Computed values

| Crystal | Space group | Case | Method | Average nearest-neighbor distance ⟨d_NN⟩ [Å] | Film thickness t from the outermost nuclear positions [Å] | Minimum atomic pair distance r_min [Å] |
|---|---|---|---|---|---|---|
| AuCuSn2 | P-3m1 | (10-10) surface, 3.7 Å film | PBEsol | 2.614 | 1.883 | 2.611 |